Calculations on ordered In0.2Al0.5Ga0.3Sb (Pm, monoclinic) with PBEsol yield a mixing energy relative to InGa4Sb5 and InAl4Sb5 in the R3m structure of 2.889 meV atom⁻¹.